Simulation summary

1. Ra2PbThO6 (space group R-3, #148): r2SCAN formation energy per atom -2.74 eV per atom
2. BaAg6In6 (space group Immm): r2SCAN formation energy per atom -0.21 eV per atom
3. Pt5S4 (space group P2_1/c, #14): r2SCAN formation energy per atom -0.41 eV per atom
4. Hf4MoIr3 (space group I4/mmm): r2SCAN formation energy per atom -0.87 eV per atom
5. TlBiCdSe3 (space group P2_1/m, #11): r²SCAN+rVV10 formation energy per atom -0.52 eV per atom
6. Cs2K2IrO4 (space group C2/m, #12): r2SCAN formation energy per atom -1.36 eV per atom
7. Hf12TiAl3 (space group P4/mmm, #123): r2SCAN formation energy per atom -0.16 eV per atom
8. CsYGeSe3 (space group P2_1/m, #11): r²SCAN+rVV10 formation energy per atom -1.45 eV per atom
9. Tl2PbNiO6 (space group C2, #5): r²SCAN+U formation energy per atom -0.95 eV per atom
10. Y3AgCd3Ga2 (space group P-62m, #189): r2SCAN formation energy per atom -0.56 eV per atom
11. RaMnN2 (space group Cmce, #64): r2SCAN formation energy per atom -0.72 eV per atom
12. Ta2FeRh (space group P4/mmm, #123): r2SCAN formation energy per atom -0.21 eV per atom
13. Ca3Cu7Al2 (space group R-3m): r2SCAN formation energy per atom -0.19 eV per atom
14. MgPt3Sn5 (space group C2/c, #15): r2SCAN formation energy per atom -0.57 eV per atom
15. LaCuP2 (space group P4/nmm, #129): r2SCAN formation energy per atom -0.99 eV per atom
16. MgAu4Ge (space group C2/c, #15): r2SCAN formation energy per atom -0.18 eV per atom
17. Rb3Cu2Br5Cl2 (space group I4/mmm, #139): r²SCAN+rVV10 formation energy per atom -1.31 eV per atom
18. CoGeSe (space group P2_1, #4): r2SCAN formation energy per atom -0.23 eV per atom
19. YCu3Au2 (space group P6/mmm, #191): r2SCAN formation energy per atom -0.38 eV per atom
20. Hf4BiAs2P (space group P-6m2, #187): r2SCAN formation energy per atom -0.96 eV per atom
21. RbMg2Cl5 (space group Cmcm, #63): r²SCAN+rVV10 formation energy per atom -2.23 eV per atom
22. ZrFeRhGa (space group F-43m, #216): r2SCAN formation energy per atom -0.51 eV per atom
23. ScPSe (space group Pnma, #62): r2SCAN formation energy per atom -1.40 eV per atom
24. RbScGa2Cl6 (space group R3): r²SCAN+rVV10 formation energy per atom -1.75 eV per atom
25. U2Al3C4 (space group P6_3/mmc, #194): r2SCAN formation energy per atom -0.30 eV per atom
26. Ca2PtZn4Ge3 (space group P-4m2, #115): r2SCAN formation energy per atom -0.47 eV per atom
27. SrReF6 (space group Fm-3m, #225): r2SCAN formation energy per atom -3.06 eV per atom
28. Hf2Pt9Al (space group P4/mmm, #123): r2SCAN formation energy per atom -1.02 eV per atom
29. Rb2PaPo3 (space group C2/m, #12): r²SCAN+rVV10 formation energy per atom -1.00 eV per atom
30. WMo2Se2S4 (space group P-6m2, #187): r²SCAN+rVV10 formation energy per atom -0.85 eV per atom
31. Ag2BiO3 (space group Pnn2): r2SCAN formation energy per atom -0.64 eV per atom
32. Sc5Mg2Cu2Ag (space group P4/mbm, #127): r2SCAN formation energy per atom -0.13 eV per atom